DFT results

Crystal	Theory	Remark	Result
formation of MoF$_{5}$* and NH$_{3}$* from Mo(NH$_{3}$)F$_{5}$* on the Mo/N-terminated (001) facet of β-phase Mo$_{2}$N	rev-vdW-DF2	-	d$_{TS}$(Mo-N), breaking bond 2.68 Å; imaginary frequency of the transition state (magnitude, rigid slab) 106 cm-1; net charge on the adsorbate at the saddle point (Bader partitioning) -1.41 e
MoN* → Mo* + N* on Mo(110)	rev-vdW-DF2	-	d$_{TS}$(Mo-N), breaking bond 2.98 Å; imaginary frequency of the transition state (magnitude, rigid slab) 53 cm-1; net charge on the adsorbate at the saddle point (Bader partitioning) -1.20 e; ZPE difference between transition state and initial state -0.02 eV
reaction Mo((CH3)3CN)2(N(CH3)2)2* → Mo((CH3)3CN)2(N(CH3)2)* + N(CH3)2* on Si-terminated tetragonal MoSi2(112)	rev-vdW-DF2	the saddle has no imaginary mode on a rigid slab; the barrier may be too low, as DFT didn't follow the whole path	d$_{TS}$(Mo-N), breaking bond 3.82 Å; net charge on the adsorbate at the saddle point (Bader partitioning) -1.05 e; ZPE difference between transition state and initial state -0.03 eV
reaction Mo((CH3)3CN)(N(CH3)2)2* → Mo(N(CH3)2)2* + (CH3)3CN* on Si-terminated Mo3Si(110)	rev-vdW-DF2	-	d$_{TS}$(Mo-N), breaking bond 2.50 Å; imaginary frequency of the transition state (magnitude, rigid slab) 125 cm-1; net charge on the adsorbate at the saddle point (Bader partitioning) -1.94 e; ZPE difference between transition state and initial state -0.06 eV